Calculated properties

HISS + one-dimensional multiphonon theory with HSE06 coupling gives the complex formed by an O vacancy and the H interstitial (V(O)–H(i)) in HZO [Pc] (on the O sublattice with 1 Hf and 2 Zr neighbours, average bond length 2.11 Å, total magnetization 0 μB for q = -1 and 1 μB for q = -2, in a metastable structure at q = -1) (remark: such values missed their lab check badly, and real capture can be far faster) a direct nonradiative multiphonon electron capture cross section at T = 300 K, initial charge state -1 of 1.4e-16 cm².

PW6B95-D3(BJ)//ωB97X-D3(BJ) gives the ligand-exchange pathway from WHCl4 + AlH3 to WH2Cl3 + AlH2Cl in the gas phase (remark: not checked against measurements; a structure keeps a stray imaginary mode; strong spin-orbit coupling is left out) a reaction enthalpy ΔH_r (298 K) of -81.2 kJ/mol.

ωB97M-V/SMD//B3LYP-D4 gives the cleavage of the Si–N bond of the silicon nitride cluster model Si(NH2)(OH)2-N(SiH3)2 by HF in aqueous solution (with 3 extra explicit water molecules and 1 M etchant, via an associative route) (remark: this method missed its lab check) an electronic energy of TS3 (H transfer) relative to the separated reactants of -22.6 kJ/mol.

RPBE//r2SCAN+rVV10 predicts that the etch step (*O)2Si(OH)2 + H2O(g) + H2O(g) → (*O)Si(OH)3 + *OH + H2O(g) (H2O breaking the Si-O back bond, with a second H2O as the proton's relay) on a-SiO2 surface, OH coverage 4.1 nm⁻² (initial Si site coordination: 4 O at 1.60/1.63/1.64/1.64 Å, A_cell = 1.45 nm²) (remark: not checked against measurements; one patch of a glass that a learned potential made; one site of one small amorphous model; the surface is metastable, as it has a lower form) has a ΔE_rxn (separated reactants → separated products) of 0.27 eV, a reaction energy ΔE = E(separated products) − E(separated reactants), best site found of -0.41 eV and an energy of the adsorbed product state with respect to the separated reactants of -0.04 eV.

harmonic transition-state theory on optB88-vdW//rev-vdW-DF2 predicts that the reaction Ru(acac)2(CO)2* → Ru(acac)(CO)2* + acac* on Al-terminated RuAl(100) precovered with 1.9 acac per nm² (1.61 nm² cell, acac: acetylacetonate) (remark: the same calculation in rev-vdW-DF2 missed its lab check on clean surfaces' barriers; an adsorbed state may be short-lived; the barrier may be far too high, as the path may not begin at the reactant's lowest pose; may be too fast, as any rise to the separated fragments isn't counted) has a lg(k_fwd/s⁻¹) at 200 °C of -2.0, a lg(k_fwd/s⁻¹) at 300 °C of 0.8 and a lg(k_fwd/s⁻¹) at 400 °C of 2.7.

DD-r2SCAN predicts that Pd on Zr's site in monoclinic ZrO2 [P21/c] (net spin 1 μB at charge +1 and 0 μB at charge 0) (remark: the same atoms are lower as another defect; the host also self-traps holes; such values missed their lab check) has a Franck-Condon photoionization energy for hole release from charge +1 of 2.14 eV.

r²SCAN predicts that an O atom (bonded to 2 Ga; to 2 Ga and 1 Zn without the defect; 1.61 Å from the defect) at interstitial H (charge -1; as a hydroxyl; nearest metals Ga at 2.3 Å, Ga at 2.4 Å, Ga at 2.6 Å, Zn at 2.7 Å and Ga at 3.1 Å) in amorphous Ga-Zn oxide (Ga:Zn = 5:1) (remark: not checked against measurements; a learned potential made the glass; metals trap two of the electrons; without the cell's charged background, about 0.2 eV higher per unit of positive charge; with the core hole its sign may differ) has an O 1s binding energy shift without final-state effects, relative to the O average in the defect-free film of -0.49 eV and an initial-state O 1s core-level shift (CLS) from the same atom's binding energy in the pristine structure of -0.60 eV.

r2SCAN on r2SCAN+rVV10 geometries gives a surface O atom (bonded to 2 Ta, and to Si of the adsorbate; 1.8 Å below the adsorbate-free surface's top heavy atom) beside reacted SiMe3Cl (split into C3H9Si (on O) and Cl (with no bond to the surface)) on amorphous Ta2O5 bearing 4.7 OH groups per square nanometer (adsorbed at an areal density of 0.79/nm²) (remark: one small patch, and a learned potential made the glass; the surface is metastable, as it has a lower form; other products may be lower) a ground-state Bader charge of O of -1.45 e and a QTAIM charge of O in the presence of the core hole, including the hole's charge of -0.87 e.

LC-ωPBE predicts that a Ge dangling bond with three Ge back-bonds in the near-interface region of Ge(001) covered by GeO2 (0.9 Å into the Ge from interface 1, total charge 0, reaction: Ge• + HF → Ge-F + H) (remark: one path at one site in one model; a route with other bond changes is lower; the climb out of an intermediate well exceeds this barrier; more than one step, with one saddle converged; not checked against measurements) has a reverse reaction barrier of 0.08 eV.

harmonic transition-state theory on optB88-vdW//rev-vdW-DF2 gives the surface reaction HCOOH_ads → COOH_ads + H_ads on Ir(111) with 2.9 × 10¹⁴ cm⁻² of preadsorbed PF3 (simulation cell of 1.03 nm² in the surface plane) (remark: the same calculation in rev-vdW-DF2 missed its lab check on clean surfaces' barriers) a lg(k_fwd/s⁻¹) at 200 °C of 6.1, a lg(k_fwd/s⁻¹) at 300 °C of 7.2, a lg(k_fwd/s⁻¹) at 400 °C of 8.0 and a log10 k_b (s⁻¹ per site, unit coverages) at 300 °C of 1.0.

ωB97M-V//ωB97X-V gives gaseous Ru(HCOO)Cl3 a ΔE(triplet → singlet) of 1.3 kJ/mol and an energy of the quintet relative to the triplet of 23.2 kJ/mol.

r2SCAN molecular dynamics predicts that the recoil ejection of HfF2 from the surface of monoclinic HfO2 (-111) slab, initially bare and then modified by exchanging O for 2 F (0.8 per nm²) (collective outward surface-normal recoil of 21.24 eV on HfF2 with its co-shared ligands, 5 Hf-O and 3 F-Hf substrate bonds, Hf 1.23 Å below the highest atom, 1.31 nm² cell, 0 K, one trajectory, ejecta = kicked atoms and ligands that came along, less those that separated) has a perpendicular kinetic energy of the ejecting fragment, t = 129.7 fs of 2.51 eV, a perpendicular kinetic energy of the ejecting fragment, t = 171.08 fs of 1.37 eV and a perpendicular kinetic energy of the ejecting fragment, t = 222.78 fs of 0.96 eV.

LAK on r2SCAN geometries predicts that a Ga atom (bonded to 4 O; to 5 O without the defect; 3.42 Å from the defect) at an O vacancy (charge +2; the missing O was bonded to 2 Ga and 1 Zn; nearest metals Ga at 2.3 Å, Ga at 2.5 Å, Ga at 2.6 Å, Zn at 3.1 Å and Ga at 3.4 Å) in amorphous gallium zinc oxide with an atomic Ga:Zn ratio of 2:1 (remark: such values missed their lab check; a learned potential made the glass) has a quadrupole interaction constant C_Q of the ⁷¹Ga nucleus of 13.9 MHz.

r2SCAN-D4/SMD//B3LYP-D4 gives the aqueous oxidation of the Si-As bond of SiF3-AsH2 (a cluster model of arsenic-doped silicon) by HO2⁻ (microsolvated by 3 additional H2O, c(etchant) = 1 mol/L, oxidation in multiple steps) (remark: this method missed its lab check; no saddle was found, so a constrained structure stands in for it; in ωB97M-V/SMD it lies below a neighboring minimum, so is no barrier from that side) a free energy of the Si–O bond-forming transition state TS1 relative to the isolated reactants at 25 °C of 21.3 kJ/mol.

harmonic transition-state theory on r2SCAN+rVV10//rev-vdW-DF2 predicts that the reaction CH3C* + O* → CH2C* + OH* on the Rh(100) surface (remark: the same calculation in rev-vdW-DF2 missed its lab check on barriers) has a log10(k_f/s⁻¹) at 200 °C, per site at unit coverages of -1.5, a log10(k_f/s⁻¹) at 300 °C, per site at unit coverages of 0.8, a log10(k_f/s⁻¹) at 400 °C, per site at unit coverages of 2.4 and a log10 k_b (s⁻¹ per site, unit coverages) at 300 °C of 2.5.

RPBE predicts that Sb solute at the Σ11 (332)/[1-10] symmetrical tilt grain boundary of bcc Mo (area per solute atom of 0.93 nm²) (remark: only its sign in r2SCAN was checked against measurements) has a free-surface minus interface segregation energy per solute atom (Rice-Wang, negative = embrittling), with the solute at its as-cleaved surface site of -1.56 eV.